Simulation summary

When Ti on Hf's site in HfZrO4 (space group Pc) (net spin 2 μB at charge +2 and 1 μB at charge +1) is calculated with r2SCAN meta-GGA (remark: the same atoms are lower as another defect; one charge would lose its carrier to a band; the host also self-traps holes; from an extrapolated curve; such barriers missed their lab check, and real ones can be far lower), the classical activation energy for hole capture at charge +1, from the CC diagram is 0.35 eV and the non-radiative hole-capture barrier by Marcus theory, starting from charge state +1 is 0.36 eV.

When Be replacing Al in alpha-Al2O3 (spin-polarized, total moment 2 μB at charge state +1 and 1 μB at charge state 0) is calculated with HISS (remark: such barriers missed their lab check, and real ones can be far lower), the classical activation energy for hole capture at charge 0, from the CC diagram is 0.01 eV and the non-radiative hole-capture barrier by Marcus theory, starting from charge state 0 is 0.01 eV.